Within PBE, Al2AsGa2NP2 in No. 8 is found to have a theoretical electronic band gap of 0.95 eV. Within RPBE, a neutral S-on-W antisite in ordered W0.5Mo0.5S0.5Se1.5 in No. 156 (calculated in a cell of 24 atoms) (remark: doubtful) is found to have a M_tot per cell of 0.421 μB and a maximum atom-resolved spin moment of 0.050 μB. ordered Cd0.5Mg0.25Zn0.25Se0.375Te0.625 in No. 6 was studied in PET-OMat-S (machine-learned potential), where its V/N equals 31.5 Å³/atom. Within PBEsol, a neutral Ti vacancy (site 1 of 3) in TaTi3Si4 in Pmmm (32-atom cell, from the pure elements) is found to have a formation enthalpy of 1.88 eV. A two-dimensional (2D) nanosheet of PtS2Se2Zr in No. 6 (4-layer-thick film) was studied in r²SCAN+D3(BJ) (remark: doubtful), where its electron affinity χ equals 4.96 eV. Within r²SCAN, a Cu-for-Pt substitution in IrMo6Pt in No. 200 (substituted fraction x = 1/4) is found to have a near-Fermi-level density of states (DOS, window half-width ≈ 0.4 eV) of 0.969 states/eV per atom. Within PBEsol, a neutral Rb vacancy in RbKSn2O3 in R-3m (under +1% of biaxial strain in the (0001) plane (on the ordered crystal's own axes), 28-atom cell, from the pure elements) is found to have a formation enthalpy of 2.62 eV. Within PBEsol, H4LiNaPt in No. 119 is found to have a mean electronic dielectric constant ε∞ of 4.014, a mean long-wavelength refractive index of 2.003 and an optical anisotropy Δn (ne − no) of -0.037. A neutral Al vacancy defect (site 3 of 3) in ordered Ba0.5Sr0.5Al4 in No. 12 (30-atom supercell, referenced to the pure elements) was studied in PBEsol+D3 (remark: doubtful: it includes the strain energy of another functional's geometry), where its formation enthalpy equals 1.40 eV. The (100) surface of CaRuO3 in Pnma (8.3 Å film) was studied in PBEsol, where its near-Fermi-level density of states (DOS, window half-width ≈ 0.2 eV) equals 0.567 states/eV per atom and its degree of spin polarisation around EF equals -18.62 %. Within PBEsol, Cs substituting for Ba in BaSrF2I2 in R-3m (1 in 4) (remark: doubtful: the moment doesn't fit the electron count, so bands are partly filled on this k-mesh) is found to have a theoretical largest energy gap near the Fermi level of 1.844 eV and a theoretical electronic gap between occupied and empty levels of 0.000 eV. Within r²SCAN, an Al3Lu(0001) slab in No. 194 (slab thickness = 6.9 Å) is found to have a specific surface energy of 1.29 J/m^2. The (010) surface of MgV2O6 (magnesium metavanadate) in No. 12 (slab thickness = 5.2 Å) was studied in HSEsol, where its electron affinity χ equals 4.73 eV. Within PBEsol, a (10-10) slab of InSb (indium monoantimonide) (≈12-Å-thick layer) is found to have a theoretical lowest direct band-gap energy E_dir of 0.580 eV. Within PBE, an Ag-for-Zn substitution in BeO2Zn in No. 122 (substituted fraction x = 1/10) is found to have an energy of substitution of 3.80 eV. Within r²SCAN+D3(BJ)-ATM, a Te-for-Se substitution (site 2 of 3) in ordered GeS1.4Se0.6 in No. 156 (substituted fraction x = 1/12) (remark: doubtful: it includes the strain energy of another functional's geometry) is found to have an energy of substitution of 0.62 eV.